Crystal  Case  Theory  Remark  Bond length averaged over the stretching bonds [Å]  Cartesian interatomic force constant along the bond [eV/Å²]  Hydrogen-to-chlorine distance in the hydrogen bond [Å]
alpha-cristobalite SiO2 (101) surface carrying 4.9 × 10¹⁴ single silanols/cm²  band of the O-H stretch of weakly hydrogen-bonded OH bonded to Si (the 2nd highest in wavenumber of 3 such; one mode per cell) at the reacting site after the step Hf-O-H* + HfCl4 → Hf-O-HfCl3* + HCl (earlier: HfCl4 binds at O-H and loses Cl as HCl, then H2O replaces the grafted group's Cl with OH, releasing HCl (three times)), slab model with a cell area of 1.6 nm²  r2SCAN+rVV10  the product may have lower forms  0.968  46.7  2.43